{"compound": "PdNb2S6", "space_group": "#12", "method": "HSE06", "remark": "doubtful: it includes the strain energy of another functional's geometry", "formation energy [eV/atom]": -0.94}
{"compound": "LaSb2O4I", "space_group": "#123", "method": "PBEsol", "formation energy [eV/atom]": -2.01}
{"compound": "Ag2InSn", "space_group": "Amm2", "method": "SevenNet-l3i5 (machine-learned potential)", "formation energy [eV/atom]": 0.00}
{"compound": "HfAuAgZn", "space_group": "#216", "method": "optB86b-vdW", "formation energy [eV/atom]": -0.28}